Cs3AuF6 (space group P-1), at 4 GPa | PET-OMat-S (machine-learned potential) | lowest optical-branch frequency at the BZ center (negative for an imaginary mode): 42.57 cm^-1
VIr3 (space group Pm-3m), +3% uniaxial strain along [001] | WC | lowest optical-branch frequency at the BZ center (negative for an imaginary mode): 97.49 cm^-1
HfO$_4$Sn (space group Cmmm, orthorhombic) | DFT-PBEsol | lowest optical-branch frequency at the BZ center (negative for an imaginary mode): 119.2 cm^-1 | average lattice thermal conductivity at 300 K: 30.58 W m-1 K-1 | κ$_l$,avg (300 K, no isotope scattering): 31.13 W m-1 K-1
Cs$_2$Ge$_2$O$_3$ (space group R-3m, rhombohedral) | DFT (LDA) | lowest optical-branch frequency at the BZ center (negative for an imaginary mode): -45.69 cm^-1